- La3O4At in P4/mmm: r²SCAN+D3(BJ)-ATM (remark: doubtful) hole mass (harmonic mean over directions) 2.218 m_e
- KIrTe2 in P-3m1: DFT-HSE06 energy of formation -0.73 eV/atom
- La2S3 in C2/c: DFT-r2SCAN (remark: without LO-TO splitting) top optical phonon 291 cm-1
- Co5Al in Cmmm: DFT-PBEsol bulk modulus 212 GPa
- Cd2Si3GeO10 in P-1: MACE-MPA-0 (machine-learned potential) lowest optical phonon at the zone centre (negative if imaginary) 71.21 cm⁻¹
- LaZrB4 in P6/mmm: DFT-r2SCAN density 6.324 g/cm³, mean distance to the nearest neighbour 2.152 Å, lattice constant a 3.222 Å, lattice constant c 7.985 Å, mean distance from the La site to its 12 nearest neighbours 2.929 Å
- InAl5P4As2 in P3m1: DFT-HSE06 calculated smallest direct gap 2.094 eV
- Na2BaSrBi2 in P-4m2: PBEsol+D3 volume 39.0 Å³/atom